DFT results

| Formula | Symmetry | Theory | ΔH_f [eV atom⁻¹] |
|---|---|---|---|
| SnC₂NH₈I₃ | P1 | optB86b-vdW | -0.3 |